* Co(0001) (clean surface), surface Co atom (bonded to 9 Co, and to Hf of the adsorbate; 0.1 Å below the adsorbate-free surface's top heavy atom) beside the adsorbed product of the step HfCl4 → HfCl3* + Cl*, at a coverage of 1.19/nm²: r2SCAN ΔSCF on r2SCAN+rVV10 geometries (remark: its lab check passed, but had no case like this; the product may have lower forms; about the mean of a spin-split line) ΔE_B(Co 2p3/2) relative to the substrate line 0.11 eV, Co 2p3/2 initial-state shift vs. the substrate line -0.11 eV, screening component of the substrate-referenced cobalt 2p3/2 binding-energy shift 0.22 eV
* bare CoSi2(111), ending in a Si-Co-Si trilayer, Co atom (in C2CoNO3; bonded to N and 2 C, and to Si and Co of the surface) of reacted Co(CO)3(NO) (split into C2CoNO3 (on Co and Si) and CO (on Co)), coverage 0.91 per nm²: PBEsol ΔSCF on r2SCAN+rVV10 geometries (remark: its lab check passed, but had no case like this; other products may be lower; less sure for a transition metal in a compound) ΔE_B(Co 2p3/2) relative to the substrate line 1.35 eV